Computed values

According to PBE+D3(BJ), an atomically thin sheet of monoclinic MoTaS4 (Cm) (2 layers) has a work function of 5.94 eV.
According to PBE, a (001) slab of orthorhombic CoMnSi (Pnma) (10.2 Å film) (remark: doubtful: it includes the strain energy of another functional's geometry) has a γ_surf of 2.51 J/m².
At the r2SCAN+rVV10 level, rhombohedral BiSbBr6 (R3) shows a mh* (harmonic average over directions) of 5.186 mₑ.
At the PBE level, the (110) surface of NbTaMo2 (Fm-3m) (9.0 Å film) shows a density of electronic states g(E) within roughly 0.2 eV on either side of the Fermi level of 0.924 states/eV per atom.
According to SevenNet-0 (machine-learned potential), a (11-20) slab of rhombohedral ZnScInO4 (R3m) (8.5 Å film) has a γ_surf of 0.97 J/m².
According to LDA, Hf_Ca in tetragonal GaCaN (P4/nmm) (1 in 8) (remark: doubtful: it includes the strain energy of another functional's geometry) has a substitution energy E_sub of -2.05 eV.
According to PET-OMAD-S (machine-learned potential), monoclinic ordered Mg0.5Zn0.5S0.25Te0.75 (Cm) has a lowest optical-branch frequency at the BZ center (negative for an imaginary mode) of 39.20 cm⁻¹.
At the HSE06@PBE level, a (11-20) slab of rhombohedral calcium nitride chloride (Ca2NCl) (R-3m) (9.0 Å film) shows a calculated direct gap Eg,dir of 2.044 eV.
At the PBEsol level, Ag_Ni in cubic Ni3CoSi8 (Pm-3m) (1 in 6) shows a density of electronic states g(E) within roughly 0.4 eV on either side of the Fermi level of 0.261 states/eV per atom.
At the LDA level, C_Al (next to 1 Al and 3 S) in hexagonal ordered AlSe0.5S0.5 (P-6m2) (1 in 16) (remark: doubtful) shows a M_tot per cell of 0.000 μ_B and a highest spin moment of any atom of 0.000 μ_B.
At the LAK level, a neutral Te-on-Bi antisite in a sheet of BiSbTe3 (20-atom cell, from the pure elements) (remark: doubtful: it includes the strain energy of another functional's geometry) shows an E_form of 1.25 eV.
At the r2SCAN level, Zr_Ti (site 2 of 2) in triclinic VNbTi2O8 (P1) (1 in 6) shows a highest spin moment of any atom of 1.296 μ_B.
According to PW91, a (11-20) slab of hexagonal MgBC (P-6m2) (5.7 Å film) has a density of electronic states g(E) within roughly 0.2 eV on either side of the Fermi level of 0.270 states/eV per atom.
At the PBE level, trigonal Ag3CaLi2 (P-3m1) shows a calculated E_gap of 0.00 eV.
At the r2SCAN+rVV10 level, NiSi (Pmmn) shows a density of electronic states g(E) within roughly 0.2 eV on either side of the Fermi level of 0.256 states/eV per atom and an average Fermi velocity of 6.087 10⁵ m/s.
According to PBEsol, Vac_In^× in cubic InAu2Lu (Fm-3m) (32-atom cell) has a density of electronic states g(E) within roughly 0.4 eV on either side of the Fermi level of 0.409 states/eV per atom.